Simulation summary

[r2SCAN] BaCo4N2 (space group I-4m2, no. 119): total magnetic moment per atom = 0.00 μ_B/atom
[r2SCAN] CaYCuO3 (space group P21/c, no. 14): formation energy from the elements = -2.78 eV per atom